Task: estimate the r2SCAN-D4//ωB97X-D3(BJ) result for the gas-phase ion-pair formation e⁻ + BF3(OMe2) → BF2(OMe2)⁺ + F⁻ + e⁻ (remark: not checked against measurements).
Answer: thermochemical threshold energy at 0 K 9.07 eV

Q: What does r2SCAN-D4//ωB97X-D3(BJ) give for the gas-phase dissociative ionization e⁻ + SiF2(OiPr) → SiF(OiPr) + F⁺ + 2 e⁻ (remark: not checked against measurements)?
A: The thermochemical threshold energy at 0 K is 22.29 eV.

Q: What does r2SCAN-D4//ωB97X-D3(BJ) give for the gas-phase dissociative ionization e⁻ + BH2(NMe3) → BH2 + NMe3⁺ + 2 e⁻ (remark: not checked against measurements)?
A: The thermochemical threshold energy at 0 K is 9.21 eV.

Q: What does B2GP-PLYP-D3(BJ)//ωB97X-D3(BJ) give for the gas-phase dissociative ionization e⁻ + SiH2(iBu) → SiH2⁺ + iBu + 2 e⁻ (remark: not checked against measurements)?
A: The thermochemical threshold energy at 0 K is 11.57 eV.

Task: estimate the ωB97M-V//ωB97X-D3(BJ) result for electron-impact cracking of IrCl2(NH2) gas to IrCl(NH2)⁺ + Cl + 2e⁻ (remark: not checked against measurements).
Answer: thermochemical threshold energy at 0 K 11.89 eV

Q: What does B2GP-PLYP-D3(BJ)//ωB97X-D3(BJ) give for the gas-phase dissociative electron attachment e⁻ + InF3(NCMe) → InF2(NCMe)⁻ (as loosely held pieces) + F (NCMe: acetonitrile) (remark: not checked against measurements)?
A: The thermochemical threshold energy at 0 K is 1.57 eV.

Task: estimate the B2GP-PLYP-D3(BJ)//ωB97X-D3(BJ) result for the gas-phase dissociative electron attachment e⁻ + RhCp(CO)(PMe3) → RhCp(CO)⁻ + PMe3 (remark: not checked against measurements).
Answer: thermochemical threshold energy at 0 K 1.26 eV

Q: What does r2SCAN-D4//ωB97X-D3(BJ) give for the gas-phase dissociative electron attachment e⁻ + Ru(EtCp)Et(CO) → RuEt(CO) + EtCp⁻ (remark: not checked against measurements)?
A: The thermochemical threshold energy at 0 K is 2.39 eV.

Task: estimate the PBE0-D3(BJ)//ωB97X-D3(BJ) result for the gas-phase dissociative ionization e⁻ + AlMe2(CH2Ph) → AlMe(CH2Ph) + CH3⁺ + 2 e⁻ (remark: not checked against measurements).
Answer: thermochemical threshold energy at 0 K 13.38 eV

Q: What does ωB97M-V//ωB97X-D3(BJ) give for the gas-phase dissociative ionization e⁻ + SnH2(iPr) → SnH2⁺ (as loosely held pieces) + iPr + 2 e⁻ (remark: not checked against measurements)?
A: The thermochemical threshold energy at 0 K is 9.10 eV.

Task: estimate the r2SCAN-D4//ωB97X-D3(BJ) result for the gas-phase dissociative ionization e⁻ + WO2Cl2 → WO2Cl⁺ + Cl + 2 e⁻ (remark: not checked against measurements).
Answer: thermochemical threshold energy at 0 K 14.15 eV

Task: estimate the r2SCAN-D4//ωB97X-D3(BJ) result for the gas-phase dissociative ionization e⁻ + YCl2Br → YClBr + Cl⁺ + 2 e⁻ (remark: not checked against measurements).
Answer: thermochemical threshold energy at 0 K 18.36 eV

Q: What does ωB97M-V//ωB97X-D3(BJ) give for the gas-phase ion-pair formation e⁻ + TaF5(py) → TaF4(py)⁺ + F⁻ + e⁻ (py: pyridine) (remark: not checked against measurements)?
A: The thermochemical threshold energy at 0 K is 9.00 eV.

Task: estimate the ωB97M-V//ωB97X-D3(BJ) result for the gas-phase ion-pair formation e⁻ + InMe(nPr) → In(nPr)⁺ + CH3⁻ + e⁻ (remark: not checked against measurements).
Answer: thermochemical threshold energy at 0 K 8.02 eV

Q: What does r2SCAN-D4//ωB97X-D3(BJ) give for the gas-phase ion-pair formation e⁻ + TiCl3(NMe2) → TiCl3⁻ + NMe2⁺ + e⁻ (remark: not checked against measurements; a ground state's spin is unsure; the ion is taken intact, though it has a lower isomer)?
A: The thermochemical threshold energy at 0 K is 9.96 eV.

Task: estimate the B2GP-PLYP-D3(BJ)//ωB97X-D3(BJ) result for the gas-phase dissociative electron attachment e⁻ + PH(NH2) → P(NH2) + H⁻ (remark: not checked against measurements; a structure keeps a stray imaginary mode; a ground state's spin is unsure).
Answer: thermochemical threshold energy at 0 K 2.64 eV

Q: What does PBE0-D3(BJ)//ωB97X-D3(BJ) give for the gas-phase ion-pair formation e⁻ + HfCl(OH)3 → Hf(OH)3⁺ + Cl⁻ + e⁻ (remark: not checked against measurements)?
A: The thermochemical threshold energy at 0 K is 8.20 eV.

Q: What does ωB97M-V//ωB97X-D3(BJ) give for the gas-phase dissociative ionization e⁻ + BN → N + B⁺ + 2 e⁻ (parent molecule: boron mononitride) (remark: not checked against measurements)?
A: The thermochemical threshold energy at 0 K is 12.81 eV.

Q: What does CCSD(T)//ωB97X-D3(BJ) give for electron-attachment-induced SiH$_{3}$O loss from gas-phase SiF$_{3}$(OSiH$_{3}$) giving SiF$_{3}$⁻ (remark: not checked against measurements)?
A: The thermochemical threshold energy at 0 K is 3.92 eV.

Task: estimate the B2GP-PLYP-D3(BJ)//ωB97X-D3(BJ) result for the gas-phase dissociative ionization e⁻ + TiCp(OMe) → TiCp⁺ + OCH3 + 2 e⁻ (remark: not checked against measurements).
Answer: thermochemical threshold energy at 0 K 10.61 eV

Task: estimate the r2SCAN-D4//ωB97X-D3(BJ) result for electron ionization of gaseous Ir(CO)$_{2}$ with neutral loss of Ir(CO) to leave CO⁺ and 2 free electrons (remark: not checked against measurements).
Answer: thermochemical threshold energy at 0 K 16.09 eV

Q: What does B2GP-PLYP-D3(BJ)//ωB97X-D3(BJ) give for the process CF$_{3}$NO(g) + e⁻ → CF$_{3}$N(g) + O⁺(g) + 2e⁻ (parent molecule: trifluoronitrosomethane) (remark: this method's mean absolute error is over its lab check's limit)?
A: The thermochemical threshold energy at 0 K is 18.49 eV.

Q: What does B2GP-PLYP-D3(BJ)//ωB97X-D3(BJ) give for electron ionization of gaseous AlH$_{2}$(NCO) with neutral loss of AlH$_{2}$ to leave NCO⁺ and 2 free electrons (remark: not checked against measurements)?
A: The thermochemical threshold energy at 0 K is 17.15 eV.

Task: estimate the r2SCAN-D4//ωB97X-D3(BJ) result for the gas-phase dissociative ionization e⁻ + SiMeI3 → SiI3 + CH3⁺ + 2 e⁻ (remark: not checked against measurements).
Answer: thermochemical threshold energy at 0 K 13.43 eV